Compound & System & Functional & Remark & Result \\
\hline
polar orthorhombic (Pca21) ZrO$_2$ with La on 3.12% of the cation sites and V on 3.12% of the cation sites & stress-free, single Zr$_{30}$LaVO$_{64}$ special quasirandom structure, lowest-barrier path found without constraints for polarization reversal in 32 formula units & DFT-LDA & not checked against measurements & ferroelectric switching energy barrier 10.9 meV per formula unit \\
Hf$_{0.25}$Zr$_{0.75}$O$_2$ (Pca2₁) doped with Si at 3.12% of the cation sublattice & all stresses relaxed to zero, one SQS model Zr$_{24}$Hf$_7$SiO$_{64}$, homogeneous (not domain-wall) switching with polar and spacer layers swapped & HSE06 on r2SCAN+rVV10 geometries & not checked against measurements; may be too low, as this method's own top may lie elsewhere; another path to the same state is lower & ferroelectric switching energy barrier 29.4 meV per formula unit \\
Sc/H co-substituted polar orthorhombic HfO$_2$, Sc at 3.12% of the cation sublattice and H at 1.56% of the anion sublattice & unstressed, one Hf$_{31}$ScO$_{63}$H SQS, uniform polarization inversion, SA-type oxygen displacement across the cation planes, Pbcm structure on the path & HSE06 on r2SCAN+rVV10 geometries & not checked against measurements & ferroelectric switching energy barrier 193.5 meV per formula unit \\
polar orthorhombic (Pca21) ZrO$_2$ with Si on 3.12% of the cation sites and Sn on 3.12% of the cation sites & all stresses relaxed to zero, one SQS model Zr$_{30}$SiSnO$_{64}$, homogeneous (not domain-wall) switching with polar and spacer layers swapped & r2SCAN meta-GGA & not checked against measurements & ferroelectric switching energy barrier 7.8 meV per formula unit; energy difference between the reversed and initial states at fixed dopant positions -5.3 meV per formula unit; half the switched polarization along c 37.5 μC/cm² \\
wurtzite AlN with Be on 8.33% of the cation sites and Sn on 8.33% of the cation sites & stress-free, one quasi-random Al40Be4Sn4N48 cell, lowest unconstrained path found for polarization reversal in 48 formula units & DFT (PBEsol) & not checked against measurements & ferroelectric switching energy barrier 83.5 meV per formula unit \\
polar orthorhombic (Pca21) Hf$_{0.5}$Zr$_{0.5}$O$_2$ with Ba on 6.25% of the cation sites and compensating vacancies on 3.12% of the O sites & (111) epitaxial film, +2% biaxial strain, alloy modeled by one Hf$_{15}$Zr$_{15}$Ba$_2$O$_{62}$ SQS, polarization reversal of 32 formula units along the lowest path found without constraints & DFT-LDA & not checked against measurements; the polar phase is strongly distorted; may be too low & ferroelectric switching energy barrier 42.4 meV per formula unit \\
wurtzite Zn$_{0.67}$Mg$_{0.33}$O:Si with 2.08% cation-site substitution and 2.08% of cation sites vacant for charge compensation & zero stress, single Zn$_{30}$Mg$_{16}$SiO$_{48}$ SQS, homogeneous polarization switching via the nonpolar h-BN-like phase & r2SCAN+rVV10 & not checked against measurements & ferroelectric switching energy barrier 43.7 meV per formula unit; energy difference between the reversed and initial states at fixed dopant positions 0.9 meV per formula unit; half the switched polarization along c 81.9 μC/cm² \\
HfO$_2$ (orthorhombic, Pca21, polar) with 6.25% of the anions replaced by S & free of stress, Hf$_{32}$O$_{60}$S$_4$ per cell, coherent 180° polarization switching through the tetragonal (t) phase & DFT (PBEsol) & not checked against measurements; the tetragonal structure is distorted & ferroelectric switching energy barrier 116.9 meV per formula unit; energy difference between the reversed and initial states at fixed dopant positions 0.0 meV per formula unit; half the switched polarization along c 63.7 μC/cm² \\
La-doped polar orthorhombic HfO$_2$ (Pca2₁) with La on 6.25% of cation sites, compensating vacancies on 1.56% of O sites, and the dopants filling adjacent cation planes normal to b in turn & Hf$_{30}$La$_2$O$_{63}$ cell relaxed to zero stress, P reversal in 32 f.u., lowest-energy path obtained with no constraints imposed & HSE06 on r2SCAN+rVV10 geometries & not checked against measurements & ferroelectric switching energy barrier 44.8 meV per formula unit \\
polar orthorhombic (Pca21) ZrO$_2$ with Sc on 6.25% of the cation sites and V on 6.25% of the cation sites & unstressed, one Zr$_{28}$Sc$_2$V$_2$O$_{64}$ SQS, uniform polarization inversion, polar → tetragonal → reversed polar & r2SCAN+rVV10 & not checked against measurements; the path passes a structure below both polar states & ferroelectric switching energy barrier 11.4 meV per formula unit \\
polar orthorhombic (Pca21) HfO$_2$ with Al on 6.25% of the cation sites and Mo on 3.12% of the cation sites & all stresses relaxed to zero, one SQS model Hf$_{29}$Al$_2$MoO$_{64}$, homogeneous (not domain-wall) switching with polar and spacer layers swapped & HSE06 on r2SCAN+rVV10 geometries & not checked against measurements; may be too low, as this method's own top may lie elsewhere & ferroelectric switching energy barrier 8.9 meV per formula unit \\
Zn-Zr co-doped wurtzite AlN with 16.7% Zn and 16.7% Zr on the cation sites & (0001) epitaxial film, 0% biaxial strain, alloy modeled by one Al$_{32}$Zn$_8$Zr$_8$N$_{48}$ SQS, polarization reversal of 48 formula units along the lowest path found without constraints & DFT-LDA & not checked against measurements & ferroelectric switching energy barrier 70.5 meV per formula unit \\
polar orthorhombic (Pca21) ZrO$_2$ with Lu on 6.25% of the cation sites and compensating vacancies on 1.56% of the O sites & (111) layer under equibiaxial strain of +2%, one Zr$_{30}$Lu$_2$O$_{63}$ special quasi-random cell, domain-wall-free switching with interchange of spacer and polar sublayers & r2SCAN+rVV10 & not checked against measurements & ferroelectric switching energy barrier 17.5 meV per formula unit; energy difference between the reversed and initial states at fixed dopant positions 7.2 meV per formula unit; half the switched polarization along c 41.7 μC/cm²; spontaneous polarization along the film normal 23.7 μC/cm² \\
polar orthorhombic (Pca21) Hf$_{0.5}$Zr$_{0.5}$O$_2$ with Sr on 3.12% of the cation sites and compensating vacancies on 1.56% of the O sites & (001) epitaxial film, -2% biaxial strain, alloy modeled by one Zr$_{16}$Hf$_{15}$SrO$_{63}$ SQS, polarization reversal of 32 formula units along the lowest path found without constraints & HSE06 on r2SCAN+rVV10 geometries & not checked against measurements & ferroelectric switching energy barrier 31.3 meV per formula unit \\
polar orthorhombic (Pca21) Hf0.5Zr0.5O2 with Sc on 12.5% of the cation sites and compensating vacancies on 3.12% of the O sites & (001) film at +2% biaxial strain, one quasi-random Hf14Zr14Sc4O62 cell, lowest unconstrained path found for polarization reversal in 32 formula units & r2SCAN+rVV10 & not checked against measurements & ferroelectric switching energy barrier 20.6 meV per formula unit \\
ZrO$_2$ (Pca2₁) doped with Ce at 6.25% of the cation sublattice & (001) layer under equibiaxial strain of +3%, one Zr$_{30}$Ce$_2$O$_{64}$ special quasi-random cell, domain-wall-free switching with interchange of spacer and polar sublayers & DFT-LDA & not checked against measurements & ferroelectric switching energy barrier 12.4 meV per formula unit; energy difference between the reversed and initial states at fixed dopant positions 0.0 meV per formula unit; half the switched polarization along c 43.6 μC/cm² \\